Computed values

Sc8Te5S3Se2 [P1] / DFT-PBEsol / E_f: -1.54 eV/atom
RbAuCdS2 [Pcca], (001)-oriented surface, 3.5 Å thick layer / DFT-HSE06 / IP: 5.48 eV